Calculated properties

compound & space group & system & theory & V/N [A^3/atom] \\
\hline
HgZn4S2Te3 & R3m & +1% biaxial strain in the (0001) plane & r2SCAN & 26.4 \\
Hf-Ru-Rh-In compound HfRuRhIn & F-43m & - & MACE-MPA-0 (machine-learned potential) & 16.8 \\